DFT results

Crystal & Space group & Functional & Remark & Heat of formation [eV/atom] \\
\hline
Hf$_3$O$_8$Zr & #1 & r2SCAN+D3(BJ)-ATM & doubtful: it includes the strain energy of another functional's geometry & -3.8 \\
MgHgTe2 & P3m1 & WC & - & -0.5 \\
F$_6$Na$_2$Ti & #162 & mBEEF & - & -3.4 \\
CuHfPdSn$_2$ & #119 & hybrid DFT (HSE06) & - & -0.2 \\
As$_3$BiTl$_4$ & #215 & LAK & - & 0.2 \\
Bi$_3$IO$_4$ & #123 & LAK & doubtful: it includes the strain energy of another functional's geometry & -1.3 \\
Ge$_2$S$_2$SnTe & #156 & PET-MAD-S 1.6 (machine-learned potential) & - & -0.2 \\
GaMgPt$_2$ & #139 & DFT (PBEsol) & - & -0.8 \\
Ba$_4$CaTe$_5$ & #139 & PET-OMat-S+D3(BJ) (machine-learned potential) & - & -1.7 \\
CaO$_8$SZr$_2$ & #65 & DFT (r2SCAN) & - & -2.6 \\
CdSe$_4$Zn$_3$ & #25 & r2SCAN+D3(BJ) & doubtful: it includes the strain energy of another functional's geometry & -0.8 \\
PdPtSb & #216 & PET-MAD-S 1.6 (machine-learned potential) & - & -0.3 \\
As$_3$Be$_4$K & #123 & DFT (PBEsol) & - & -0.3 \\
LiClF2 & C2/m & DFT (PBEsol) & - & -1.7 \\
Al$_3$SiSr & #107 & PET-MAD-S 1.6 (machine-learned potential) & - & -0.3 \\
Ba$_2$FeH$_6$ & #225 & DFT (r2SCAN) & - & -0.5 \\
AuNi & #221 & OFR2 & - & 0.1 \\
InLuScZn & #139 & DFT-LDA & doubtful: it includes the strain energy of another functional's geometry & -0.4 \\
O$_6$PbSnSr$_2$ & #8 & BLYP & doubtful: it includes the strain energy of another functional's geometry & -1.9 \\
BaSbSr & #129 & DFT (r2SCAN) & - & -1.0 \\
CsYSe2 & P-3m1 & DFT (PBEsol) & - & -1.7 \\
MgBe5S2Te4 & P3m1 & MACE-MPA-0 (machine-learned potential) & - & -0.5 \\
BiF$_4$K & #123 & DFT (r2SCAN) & - & -2.8 \\
CuIn$_3$Sc$_3$Si$_2$ & #189 & AM05 & - & -0.5 \\